DFT results

amorphous Hf51Si38Al11 oxide by r2SCAN+rVV10 (remark: a learned potential made the glass) -> electronic dielectric constant 3.31, static dielectric constant κ 10.7
amorphous Zn66In17W17 oxide by r2SCAN (remark: a learned potential made the glass) -> dielectric constant κ (static) 14.892